compound  symmetry  case  method  remark  result
NiNb$_{2}$S$_{4}$Se$_{2}$  C2/m  atomically thin sheet, 2 monolayers  r2SCAN+D3(BJ)  -  work function φ 5.47 eV
CoPt$_{2}$Cu  R-3m  -  PBEsol  -  E$_{f}$ -0.07 eV atom⁻¹
YGe2NbO8  I-4m2  Si substituting for Ge (site 1 of 2), 1 in 8  PET-OMat-S+D3(BJ) (machine-learned potential)  -  ΔE$_{sub}$ -3.39 eV
ordered Mg$_{0.25}$Zn$_{0.75}$Pd  P4/mmm  neutral Pd-on-Zn antisite defect (site 2 of 3), 32-site supercell, all Δμ = 0 relative to the elemental phases  r²SCAN  -  E$_{f}$ 0.29 eV
Li$_{2}$CdSiTeSe$_{3}$  Cm  -  PET-OMAD-S (machine-learned potential)  -  G$_{H}$ 13.54 GPa; isotropic Young's modulus in the Voigt–Reuss–Hill (VRH) scheme 35.97 GPa; Γ-point frequency of the computational cell's topmost phonon branch 423.7 cm^-1; mixing energy relative to Li$_{2}$CdSiSe$_{4}$ and Li$_{2}$CdSiTe$_{4}$ in the I-42m structure 5.256 meV per atom; Voigt-Reuss-Hill Poisson ratio ν$_{VRH}$ 0.328; isotropic aggregate V$_{P}$ 3.491 km/s
TiPt$_{12}$In$_{3}$  P4/mmm  neutral In vacancy (site 2 of 2), 32-site supercell, all Δμ = 0 relative to the elemental phases  PBEsol  -  E$_{f}$ 2.97 eV
La$_{3}$RhPt$_{2}$Sn$_{3}$  P-62m  (10-10)-oriented surface, thickness t = 19.7 Å  r2SCAN+SOC  -  work function φ 2.72 eV
ordered In$_{0.5}$Ga$_{0.5}$As  P-4m2  -  mBEEF  doubtful: it includes the strain energy of another functional's geometry  E$_{f}$ -0.36 eV atom⁻¹
Zr$_{6}$N$_{5}$  C2/m  (110)-oriented surface, thickness t = 4.6 Å  HSE06  -  work function φ 3.38 eV
Ti$_{6}$Ga$_{2}$C  Fm-3m  (111)-oriented surface, thickness t = 18.7 Å  AM05  -  magnetic moment 0.18 μB/atom
RbNaCdO$_{2}$  C2/c  -  MACE-MPA-0 (machine-learned potential)  -  lowest Γ-point phonon frequency excluding acoustic modes (imaginary reported as negative) 27.51 cm^-1
Au$_{6}$AgSn  P-6m2  neutral Au vacancy (site 2 of 2), cell size N$_{atoms}$ = 24  PBEsol  doubtful  N(E) within ~0.4 eV of E$_{F}$ 0.290 states/eV per atom